First-principles data

optB88-vdW//rev-vdW-DF2 gives the reaction Ru(cod)(CO)3* + O* → Ru(CO)3* + cyclo[CH(O)CH2CH2CHCHCH2CH2CH]* on Ru(0001) (cod: 1,5-cyclooctadiene) (remark: the same calculation in rev-vdW-DF2 missed its lab check; a ligand is bound by another atom than usual; the barrier may be too low, as DFT didn't follow the whole path; a much lower path may exist; only an estimate, as no saddle converged) a transition-state energy relative to the separately adsorbed reactants of 3.70 eV.
rev-vdW-DF2 gives the reaction IrCl₂* + H* → IrCl* + HCl* on the Ir(111) surface (remark: this method missed its lab check; a bond is so stretched that an adsorbate may be little more than its pieces) a transition-state energy relative to the separately adsorbed reactants of 1.01 eV.
optB88-vdW//rev-vdW-DF2 gives the reaction Rh(MeCp)* + H* → Rh* + MeCpH* on Rh(111) (MeCpH: 1-methylcyclopentadiene) (remark: the same calculation in rev-vdW-DF2 missed its lab check; the saddle is only one stage's, and another may be higher; DFT didn't follow the whole path) a transition-state energy relative to the separately adsorbed reactants of 1.30 eV.
optB88-vdW//rev-vdW-DF2 predicts that the reaction MoCp(CO)2(NO)* + H* → Mo(CO)2(NO)* + CpH* on Mo(110) precovered with 11.4 H per nm² (1.75 nm² cell) (remark: the same calculation in rev-vdW-DF2 missed its lab check on clean surfaces' barriers; an adsorbed state may be short-lived; only an estimate, as no saddle converged) has a transition-state energy relative to the separately adsorbed reactants of 5.02 eV.